Computed values

Calculations on a sheet of vanadium diselenide (biaxial in-plane strain ε = +1%) with SevenNet-0 (machine-learned potential) (remark: without LO-TO splitting) yield a top optical phonon of 274 cm⁻¹.